Calculated properties

## wurtzite Ga₀.₇₅Sc₀.₂₅N alloyed with Gd at 8.33% of the cation sites, no applied stress, one SQS realization with cell contents Ga₃₂Sc₁₂Gd₄N₄₈
LDA results
remark: not checked against measurements
unit-cell edge length a: 3.300 angstrom
c-axis lattice parameter: 5.161 angstrom

## interstitial O in amorphous InGaZnO4 (cooled at 3 K/ps), at a site where it rests at charge 0 as a peroxide ion, with O bonded to Zn at 2.08 Å, Ga at 2.20 Å, Zn at 2.21 Å, and O bonded to Ga at 1.93 Å, In at 2.20 Å
r²SCAN results
remark: a learned potential made the glass; not checked against measurements, and a related check on crystals missed; a single hole may be bound too weakly; one site in one model
E_c − ε(0/-): 0.74 eV
E_c − ε(-/2-): 0.44 eV
ε(0/-) − E_v: 0.61 eV
ε(-/2-) − E_v: 0.91 eV

## reaction Ir(EtCp)* → Ir(cyclo[C(CHCH3)CHCHCHCH])* + H* on Ir(111)
rev-vdW-DF2 results
remark: this method missed its lab check
forward barrier E_a,fwd, referenced to the adsorbed reactant: 0.78 eV

## gas-phase reaction [ZnCl(OAc)]2 → 2 ZnCl(OAc)
a collision-limit estimate on ωB97M-V//PBE0-D3(BJ) results
remark: not checked against measurements
maximum possible log10 k∞ at 200 °C, k∞ in s⁻¹: 6.8
maximum possible log10 k∞ at 300 °C, k∞ in s⁻¹: 9.0
maximum possible log10 k∞ at 400 °C, k∞ in s⁻¹: 10.5